When the band of the symmetric Mo-O stretch of OH bonded to Mo (mixed with the motion of the slab's own bonds; one mode per cell) at the reacting site after the step O-MoCl3(OH)* + H2O → O-MoCl2(OH)2* + HCl (earlier: MoCl5 binds at O-H and loses Cl as HCl, then H2O replaces the grafted group's Cl with OH, releasing HCl) on α-cristobalite SiO2(101) with 4.9 single silanols per nm² (1.6 nm² cell) is calculated with PBEsol (remark: the product may have lower forms), the average length of the bonds undergoing the stretching vibration is 1.859 Å.